{"formula": "BaAgLiSe2", "sg": "No. 67", "xc": "r2SCAN+D3(BJ)", "calculated band gap [eV]": 1.9}
{"formula": "Ti2CrCoPt2Al2", "sg": "No. 115", "xc": "TM", "remark": "doubtful", "calculated band gap [eV]": 0.0}